Computed values

According to hybrid DFT (HSE06), WFe₅Si₄ (space group No. 123) has a bulk modulus K of 303 GPa.